Relaxed structures from a DFT study of Ru substituting for Si at the coherent interface of C54 TiSi2(001) with O-terminated α-quartz SiO2(0001)

They can include metastable forms and reference structures, such as a clean host or a free molecule. Learned potentials proposed many of the starting structures, and made any amorphous part.

A periodic cell (O36RuSi52Ti19), relaxed in r2SCAN with the first 18 atoms held:
108
Lattice="7.1153 4.1324 0 -7.1577 4.1324 0 -1.769 0.4366 24.2586" pbc="T T T"
Si -3.811 5.605 0.044
Si -1.422 1.471 0.061
Si 0.935 5.606 0.055
Si -5.928 4.084 0.247
Si -1.172 4.086 0.249
Si 3.59 4.079 0.243
Si -2.284 0.858 21.632
Si -4.676 4.954 21.62
Si 0.068 4.98 21.626
O -5.15 3.595 22.317
O -0.385 3.609 22.315
O -2.787 7.751 22.315
O -2.396 1.996 22.814
O -4.781 6.104 22.794
O -0.05 6.122 22.802
Ti -5.499 3.092 24.097
Ti -0.74 3.095 24.093
Ti -3.137 7.232 24.092
Ti -0.187 0.654 2.195
Si -2.58 2.057 2.249
Si 2.182 2.052 2.244
Ti -2.588 4.789 2.194
Ti 2.173 4.79 2.192
Si -0.223 6.185 2.246
Si -4.96 3.36 2.274
Si -0.198 3.36 2.272
Si 4.555 3.359 2.276
Si -0.169 2.034 4.372
Si -2.628 3.394 4.372
Si 2.144 3.39 4.359
Ti -4.963 4.782 4.385
Ti -0.22 4.784 4.38
Ti 4.54 4.788 4.383
Si -2.559 6.166 4.391
Si 2.195 6.172 4.391
Si -0.261 7.52 4.366
Si 0.965 1.31 6.473
Ti -1.393 2.703 6.513
Ti 3.353 2.712 6.526
Si -3.758 4.105 6.537
Si 1.007 4.122 6.49
Si 5.75 4.101 6.492
Si -1.45 5.405 6.518
Si 3.304 5.44 6.525
Ti 0.939 6.824 6.539
Si -1.41 1.291 8.649
Ti 0.957 2.695 8.553
Si -6.209 4.143 8.63
Ti -1.449 6.841 8.589
Ti -3.788 2.676 8.665
Si -1.445 4.063 8.682
Si 3.414 4.114 8.7
Si 0.915 5.39 8.689
Si -3.859 5.48 8.681
Si -5.087 3.427 10.635
Ru 0.003 3.865 10.727
Si -2.346 2.074 10.781
Si 2.002 2.088 10.775
Si 4.644 3.391 10.787
Ti -2.732 4.758 10.816
Si -0.301 6.235 10.83
Ti -0.141 0.633 10.955
Ti 2.269 4.846 10.951
Si -1.261 3.331 12.55
Si 3.253 2.947 12.659
Ti -4.983 4.504 12.785
O 2.566 4.499 13.021
O -6.967 4.722 12.967
O -2.477 4.461 13.125
O -4.97 2.874 13.809
O -0.762 2.739 14.007
O -2.885 6.921 13.973
Si 2.511 5.553 14.326
Si -0.031 1.342 14.388
Si -2.35 5.476 14.451
O -5.647 5.594 14.94
O -0.848 5.573 14.957
O 3.97 5.561 14.992
O 1.545 4.879 15.448
O -0.813 0.569 15.557
O -3.27 4.849 15.614
Si 0.105 5.031 16.151
Si 4.84 4.977 16.206
Si -4.754 5.055 16.212
O -0.41 3.627 16.754
O 4.274 3.604 16.812
O -5.278 3.66 16.786
O -2.228 1.912 17.41
O -4.789 6.117 17.415
O 0.069 6.055 17.396
Si -1.326 3.11 17.994
Si 3.344 3.11 18.04
Si 0.953 7.242 18.026
O -7.136 4.241 18.625
O -2.304 4.251 18.574
O 2.41 4.283 18.615
O -5.189 2.609 19.21
O -0.382 2.604 19.201
O -2.875 6.689 19.223
Si -7.049 5.332 19.825
Si -2.296 5.303 19.811
Si 2.461 5.353 19.832
O -5.536 5.465 20.346
O -3.146 1.373 20.36
O -0.794 5.489 20.351
O -3.17 4.799 21.064
O -7.93 4.876 21.09
O 1.582 4.866 21.086

A slab (O36RuSi52Ti19, net moment 0.7 μB), relaxed in r2SCAN with the first 18 atoms held:
108
Lattice="7.1153 4.1324 0 -7.1577 4.1324 0 0 0 37.04" pbc="T T F"
Si -4.676 4.954 15.169
Si 0.068 4.98 15.175
Si 4.831 4.99 15.181
O -5.15 3.595 15.866
O -0.385 3.609 15.864
O 4.371 3.619 15.863
O 2.377 1.972 16.343
O -2.396 1.996 16.363
O -0.05 6.122 16.351
Ti -0.74 3.095 17.642
Ti 4.021 3.1 17.641
Ti 1.616 7.224 17.646
Si -3.191 1.908 17.869
Si 1.578 1.91 17.852
Si -0.834 6.043 17.862
Si -0.539 0.388 18.054
Si -2.941 4.523 18.057
Si 1.821 4.516 18.051
O -0.459 1.627 6.487
O -2.863 5.768 6.493
O 1.909 5.769 6.488
O -0.679 2.889 7.471
O 4.081 2.897 7.478
O 1.688 7.029 7.473
Si -0.054 1.504 8.047
Si 2.31 5.641 8.048
Si -2.455 5.641 8.052
O 1.454 1.465 8.558
O -0.945 5.594 8.557
O 3.816 5.597 8.564
O -0.903 0.633 9.109
O -3.307 4.775 9.115
O 1.455 4.773 9.107
Si -4.785 4.985 9.727
Si -0.022 4.981 9.722
Si 4.737 4.979 9.727
O -5.321 3.573 10.294
O -0.552 3.566 10.286
O 4.2 3.567 10.296
O -2.348 1.849 10.999
O 2.395 1.859 10.996
O 0.001 5.984 10.994
Si -1.418 3.04 11.552
Si 3.329 3.043 11.559
Si 0.927 7.175 11.556
O 0.027 0.055 12.186
O -2.357 4.191 12.173
O 2.397 4.196 12.188
O -0.423 2.547 12.728
O 4.317 2.54 12.735
O 1.921 6.681 12.731
Si 0.103 1.163 13.362
Si -2.299 5.29 13.356
Si 2.457 5.302 13.365
O 1.61 1.321 13.904
O -0.797 5.473 13.904
O 3.959 5.485 13.915
O -3.164 4.827 14.639
O 1.584 4.858 14.649
O -0.771 0.734 14.651
Ti -4.344 5.242 20.004
Ti 0.415 5.245 20.003
Ti 5.174 5.244 20.008
Si -4.335 2.508 20.062
Si 0.424 2.507 20.057
Si -1.963 3.815 20.088
Si 2.798 3.82 20.086
Si -1.978 6.639 20.061
Si 0.395 7.953 20.089
Ti 0.433 1.113 22.209
Si -1.907 2.488 22.204
Si 2.847 2.483 22.189
Si -4.37 3.852 22.177
Si 0.38 3.854 22.174
Si 5.143 3.85 22.188
Ti -1.962 5.237 22.206
Ti 2.797 5.239 22.207
Si 0.443 6.621 22.199
Ti -3.157 3.159 24.32
Ti 1.617 3.18 24.302
Si -5.496 4.585 24.317
Si -0.734 4.553 24.341
Si 4.042 4.588 24.342
Si -3.177 5.917 24.326
Si 1.55 5.892 24.327
Ti -0.781 7.304 24.335
Si -0.799 1.772 24.359
Si 1.662 1.828 26.414
Si -3.148 4.532 26.429
Ti 1.601 7.314 26.445
Ti -0.764 3.153 26.514
Ti 4.03 3.173 26.468
Si 1.652 4.532 26.463
Si 6.387 4.53 26.537
Si -0.758 5.943 26.504
Si 3.892 5.958 26.528
Si 0.433 1.919 28.496
Si -2.009 4.068 28.55
Si 2.857 3.958 28.562
Ti -4.221 5.348 28.569
Si -1.772 6.598 28.639
Ti -2.016 1.198 28.66
Ti 0.409 4.933 28.658
Si 2.538 6.547 28.714
Ru 0.342 7.725 28.753
Si 1.616 2.93 30.29
Si -3.192 3.258 30.392
Ti -5.588 4.394 30.569

A slab (O36RuSi52Ti19, net moment 1 μB), relaxed in r2SCAN with the first 18 atoms held:
108
Lattice="7.1153 4.1324 0 -7.1577 4.1324 0 0 0 37.04" pbc="T T F"
Si -4.676 4.954 15.169
Si 0.068 4.98 15.175
Si 4.831 4.99 15.181
O -5.15 3.595 15.866
O -0.385 3.609 15.864
O 4.371 3.619 15.863
O 2.377 1.972 16.343
O -2.396 1.996 16.363
O -0.05 6.122 16.351
Ti -0.74 3.095 17.642
Ti 4.021 3.1 17.641
Ti 1.616 7.224 17.646
Si -3.191 1.908 17.869
Si 1.578 1.91 17.852
Si -0.834 6.043 17.862
Si -0.539 0.388 18.054
Si -2.941 4.523 18.057
Si 1.821 4.516 18.051
O -0.459 1.628 6.487
O -2.862 5.769 6.492
O 1.911 5.769 6.487
O -0.679 2.889 7.471
O 4.079 2.897 7.478
O 1.689 7.029 7.473
Si -0.054 1.504 8.046
Si 2.31 5.642 8.048
Si -2.455 5.642 8.05
O 1.454 1.463 8.557
O -0.946 5.595 8.556
O 3.816 5.598 8.565
O -0.904 0.633 9.107
O -3.307 4.775 9.113
O 1.454 4.773 9.105
Si -4.784 4.985 9.726
Si -0.022 4.982 9.721
Si 4.737 4.979 9.727
O -5.319 3.573 10.294
O -0.552 3.566 10.286
O 4.2 3.567 10.296
O -2.346 1.849 10.999
O 2.395 1.859 10.995
O 0.002 5.985 10.993
Si -1.417 3.04 11.552
Si 3.329 3.043 11.558
Si 0.927 7.175 11.556
O 0.027 0.056 12.185
O -2.356 4.192 12.172
O 2.397 4.196 12.187
O -0.423 2.548 12.729
O 4.316 2.54 12.735
O 1.921 6.681 12.732
Si 0.103 1.163 13.361
Si -2.299 5.291 13.356
Si 2.457 5.302 13.365
O 1.61 1.321 13.904
O -0.797 5.474 13.904
O 3.959 5.485 13.915
O -0.771 0.733 14.65
O -3.164 4.827 14.639
O 1.584 4.857 14.649
Ti -4.346 5.246 20.005
Ti 0.413 5.246 20.004
Ti 5.175 5.24 20.008
Si 0.426 2.514 20.05
Si -1.961 3.82 20.087
Si 2.796 3.818 20.089
Si -1.977 6.641 20.064
Si 2.776 6.635 20.058
Si 0.395 7.947 20.084
Ti 0.435 1.115 22.19
Si -1.907 2.484 22.191
Si 2.846 2.493 22.205
Si -4.376 3.847 22.165
Si 5.145 3.847 22.197
Si 0.383 3.853 22.17
Ti -1.972 5.243 22.21
Ti 2.792 5.239 22.207
Si 0.438 6.629 22.208
Si -0.798 1.747 24.319
Ti -3.14 3.186 24.299
Ti 1.605 3.183 24.319
Si -5.5 4.574 24.298
Si -0.762 4.577 24.331
Si 1.565 5.902 24.325
Si 4.014 4.564 24.354
Si -3.186 5.921 24.372
Ti -0.797 7.295 24.372
Si 1.679 1.78 26.398
Ti -0.784 3.172 26.394
Si 3.898 5.959 26.436
Ti 1.564 7.306 26.428
Si -0.685 0.427 26.521
Si -3.229 4.537 26.452
Si 1.68 4.575 26.481
Si -0.745 5.827 26.513
Ti 4.055 3.17 26.575
Si 0.443 2.396 28.38
Si -3.989 2.936 28.529
Ru -1.988 4.909 28.462
Ti -1.931 1.431 28.57
Si -6.409 3.751 28.678
Si 2.909 4.129 28.661
Ti 0.583 5.254 28.694
Ti -4.427 5.515 28.71
Si -1.86 7.199 29.129
Si -0.958 3.448 30.078
Si 1.491 3.219 30.381
Ti -0.101 1.055 30.46

A slab (O36RuSi52Ti19, net moment 0.4 μB), relaxed in r2SCAN with the first 18 atoms held:
108
Lattice="7.1153 4.1324 0 -7.1577 4.1324 0 0 0 37.04" pbc="T T F"
Si -4.676 4.954 15.169
Si 0.068 4.98 15.175
Si 4.831 4.99 15.181
O -5.15 3.595 15.866
O -0.385 3.609 15.864
O 4.371 3.619 15.863
O 2.377 1.972 16.343
O -2.396 1.996 16.363
O -0.05 6.122 16.351
Ti -0.74 3.095 17.642
Ti 4.021 3.1 17.641
Ti 1.616 7.224 17.646
Si -3.191 1.908 17.869
Si 1.578 1.91 17.852
Si -0.834 6.043 17.862
Si -0.539 0.388 18.054
Si -2.941 4.523 18.057
Si 1.821 4.516 18.051
O -0.46 1.627 6.484
O -2.865 5.768 6.49
O 1.91 5.768 6.485
O -0.68 2.889 7.468
O 4.078 2.896 7.475
O 1.688 7.028 7.47
Si -0.055 1.504 8.044
Si -2.457 5.641 8.048
Si 2.309 5.641 8.046
O 1.453 1.463 8.555
O -0.947 5.593 8.554
O 3.814 5.598 8.563
O -0.905 0.633 9.105
O -3.308 4.773 9.111
O 1.453 4.773 9.103
Si -4.785 4.984 9.724
Si -0.024 4.981 9.719
Si 4.736 4.979 9.725
O -5.321 3.572 10.292
O -0.554 3.566 10.284
O 4.199 3.567 10.293
O -2.348 1.848 10.997
O 2.395 1.857 10.994
O 0 5.984 10.991
Si -1.417 3.039 11.55
Si 3.329 3.042 11.557
Si 0.927 7.174 11.554
O 0.028 0.054 12.185
O -2.357 4.189 12.173
O 2.397 4.193 12.188
O -0.422 2.546 12.726
O 4.318 2.538 12.732
O 1.922 6.679 12.728
Si 0.103 1.162 13.361
Si -2.298 5.29 13.355
Si 2.457 5.301 13.364
O 1.61 1.321 13.904
O -0.797 5.473 13.904
O 3.959 5.484 13.915
O -0.771 0.733 14.65
O -3.164 4.827 14.639
O 1.583 4.858 14.648
Ti -4.345 5.245 20.004
Ti 0.414 5.245 20.002
Ti 5.173 5.243 20.006
Si -4.337 2.511 20.062
Si 0.423 2.503 20.051
Si -1.963 3.817 20.088
Si 2.796 3.821 20.086
Si -1.978 6.642 20.06
Si 0.398 7.953 20.085
Ti 0.439 1.11 22.202
Si -1.915 2.485 22.193
Si 2.854 2.49 22.19
Si -4.379 3.855 22.182
Si 0.384 3.852 22.169
Si 5.147 3.85 22.18
Ti -1.962 5.237 22.205
Ti 2.791 5.244 22.204
Si 0.438 6.626 22.198
Si -0.776 1.776 24.344
Ti -3.152 3.172 24.317
Ti 1.607 3.164 24.299
Si -0.74 4.551 24.318
Si 4.022 4.581 24.322
Si -3.194 5.894 24.325
Si 1.57 5.938 24.334
Ti -0.786 7.303 24.334
Si -5.505 4.597 24.355
Ti 4.068 3.164 26.435
Si 1.609 4.551 26.4
Si 1.726 1.844 26.461
Ti -5.545 3.22 26.512
Ti -0.744 3.154 26.468
Si -3.131 4.522 26.478
Si 6.329 4.577 26.455
Si -0.781 5.901 26.487
Si 3.92 5.931 26.466
Ru 0.318 1.485 28.416
Si 2.723 3.837 28.403
Ti 0.416 4.932 28.622
Ti 5 5.06 28.649
Si 2.618 6.411 28.588
Si -1.869 6.51 28.588
Si -1.926 4.07 28.658
Ti -4.271 5.143 28.694
Si 0.344 7.496 29.053
Si 1.685 2.851 30.165
Si -3.199 3.037 30.337
Ti -0.724 2.691 30.409

A slab (O36RuSi52Ti19, net moment 1.1 μB), relaxed in r2SCAN with the first 18 atoms held:
108
Lattice="7.1153 4.1324 0 -7.1577 4.1324 0 0 0 37.04" pbc="T T F"
Si -4.676 4.954 15.169
Si 0.068 4.98 15.175
Si 4.831 4.99 15.181
O -5.15 3.595 15.866
O -0.385 3.609 15.864
O 4.371 3.619 15.863
O 2.377 1.972 16.343
O -2.396 1.996 16.363
O -0.05 6.122 16.351
Ti -0.74 3.095 17.642
Ti 4.021 3.1 17.641
Ti 1.616 7.224 17.646
Si -3.191 1.908 17.869
Si 1.578 1.91 17.852
Si -0.834 6.043 17.862
Si -0.539 0.388 18.054
Si -2.941 4.523 18.057
Si 1.821 4.516 18.051
O -0.459 1.628 6.485
O -2.864 5.769 6.491
O 1.909 5.769 6.486
O -0.682 2.888 7.469
O 4.078 2.897 7.477
O 1.686 7.029 7.471
Si -0.056 1.504 8.045
Si -2.457 5.641 8.05
Si 2.308 5.642 8.047
O 1.452 1.465 8.557
O -0.948 5.594 8.556
O 3.814 5.598 8.564
O -0.906 0.632 9.106
O -3.309 4.774 9.112
O 1.453 4.773 9.104
Si -4.787 4.985 9.725
Si -0.024 4.981 9.72
Si 4.735 4.978 9.726
O -5.323 3.572 10.292
O -0.554 3.565 10.284
O 4.197 3.567 10.294
O -2.348 1.848 10.998
O 2.394 1.857 10.996
O 0 5.983 10.993
Si -1.418 3.039 11.551
Si 3.328 3.042 11.558
Si 0.926 7.174 11.555
O 0.027 0.053 12.186
O -2.357 4.189 12.173
O 2.397 4.194 12.188
O -0.422 2.546 12.726
O 4.318 2.539 12.733
O 1.922 6.679 12.729
Si 0.103 1.162 13.361
Si -2.298 5.29 13.355
Si 2.457 5.301 13.365
O 1.61 1.321 13.904
O -0.797 5.473 13.904
O 3.959 5.485 13.915
O -0.771 0.734 14.65
O -3.164 4.828 14.639
O 1.584 4.858 14.649
Ti -4.344 5.244 20.007
Ti 0.414 5.244 20.003
Ti 5.173 5.245 20.005
Si -4.337 2.509 20.062
Si 0.421 2.504 20.054
Si -1.961 3.816 20.085
Si 2.796 3.823 20.09
Si -1.978 6.643 20.058
Si 0.395 7.949 20.086
Ti 0.437 1.103 22.203
Si -1.917 2.488 22.198
Si 2.84 2.487 22.199
Si -4.371 3.85 22.182
Si 0.389 3.847 22.177
Si 5.143 3.854 22.173
Ti -1.961 5.243 22.2
Ti 2.783 5.247 22.213
Si 0.45 6.618 22.203
Si -0.797 1.76 24.317
Ti -3.148 3.181 24.334
Ti 1.615 3.169 24.332
Si -5.502 4.551 24.343
Si -0.731 4.58 24.314
Si 4.014 4.585 24.32
Si -3.198 5.893 24.313
Ti -0.794 7.304 24.317
Si 1.556 5.903 24.372
Ti -0.806 3.187 26.408
Ti 3.992 3.153 26.42
Si -0.69 0.416 26.451
Si 1.621 1.753 26.469
Si 1.661 4.506 26.524
Si -3.146 4.571 26.513
Si -0.832 5.925 26.48
Si 3.943 5.933 26.474
Ti 1.591 7.309 26.543
Si 0.489 2.593 28.424
Ti -1.888 1.228 28.557
Ru 3.094 3.925 28.617
Si -1.894 4.098 28.57
Ti 0.467 5.25 28.598
Si 2.794 6.428 28.642
Si -1.911 6.672 28.622
Ti -4.396 5.221 28.714
Si 0.264 7.996 28.755
Si 1.668 3.154 30.35
Si -2.841 2.957 30.378
Ti -0.244 1.581 30.541
